When Ru substituting for Si at the (211) twin boundary in C11b MoSi2 (one solute atom per 0.85 nm²) is calculated with GGA-PBEsol (remark: not checked against measurements; the solute relaxes over 1 Å off that site), the energy change on moving the solute from a substitutional site in bulk MoSi2 to the most stable segregation site is -2.63 eV.
When C-for-Si substitution at the commensurate tetragonal MoSi2(110)/bcc Ta(110) interface (one solute atom per 1.06 nm², matched at 3:7 surface cells, rotated by 24.7°, Ta strained by 1.4% and -3.1%) is calculated with GGA-PBEsol (remark: not checked against measurements; an idealized interface, with no sites tried inside the Ta; the solute relaxes over 1 Å off that site), the energy change on moving the solute from a substitutional site in bulk MoSi2 to the most stable segregation site is -1.66 eV.
When S occupying Si sites at the coincidence-lattice interface of tetragonal MoSi2(110) against Ta-terminated TaN(0001) (WC structure) (substituting on the most open Si site, one solute atom per 0.71 nm², matched at 4:9 surface cells, rotated by 0.1°, TaN strained by 2.8% and 2.5%) is calculated with r²SCAN (remark: not checked against measurements; an idealized interface, with no sites tried inside the TaN), the segregation energy relative to a substitutional site in bulk MoSi2 (negative = favorable segregation) is -0.13 eV.
We ran r²SCAN on Ru substituting for Si at the coincidence interface of tetragonal MoSi2(110) with Si-terminated 3C-SiC(111) (one solute atom per 0.71 nm², matched at 4:9 surface cells, rotated by 0.1°, SiC strained by -2% and -2.3%) (remark: not checked against measurements; an idealized interface, with no sites tried inside the SiC; may not be fully relaxed) and found that its energy change on moving the solute from a substitutional site in bulk MoSi2 to the most stable segregation site is -3.22 eV.